First-principles data

Crystal; Space group; Method; Wavenumber of the lowest-lying optical phonon at the Brillouin zone centre (negative if imaginary) [cm⁻¹]
In3SnBi; P21/m; DFT (PBEsol); 22.30